Computed values

Compound, Space group, Theory, Volume [Å³ per atom]
monoclinic Zr3Nb5Si8, Pm, DFT-r2SCAN, 16